DFT results

rev-vdW-DF2 run on hydroxylated (101) face of α-cristobalite SiO2 with 4.9 OH nm⁻² present as single silanols, band of the O-H stretch of hydrogen-bonded OH bonded to Al and Si (one mode per cell) at the reacting site after the step O-SiMe3* + AlCl3 → O-AlCl2* + SiMe3Cl (earlier: SiMe3(NMe2) binds at O-H and loses NMe2 as HNMe2), cell area 1.6 nm² (remark: such values missed their lab check in r2SCAN+rVV10; the product may have lower forms) finished: harmonic vibrational wavenumber ν̃ = 3096 1/cm
r2SCAN + one-dimensional multiphonon theory with HSE06 coupling run on monoclinic zirconium(IV) oxide, Cl_O defect, O site in a shell of 3 Zr, mean radius 2.09 Å, charge states 0 and -1 with net moments of 1 μB and 0 μB respectively (remark: one charge would lose its carrier to a band; such values missed their lab check badly, and real capture can be far faster) finished: electron capture cross section by direct multiphonon emission at room temperature for the defect in charge state 0 = 1e-15 cm²